Formula & Space group & Functional & Remark & E$_{form}$ [eV atom⁻¹] \\
\hline
YPd6Ga & P4/mmm & r2SCAN-L & doubtful: it includes the strain energy of another functional's geometry & -0.64 \\
In2Ga2P2SbAs & P2 & DFT-HSE06 & - & -0.31 \\
WAl$_2$O$_6$ & P$\bar{3}$1m, No. 162 & DFT (LDA) & doubtful: it includes the strain energy of another functional's geometry & -2.99 \\
SnPtSb & Pmn2$_1$, No. 31 & DFT-r2SCAN & - & -0.49 \\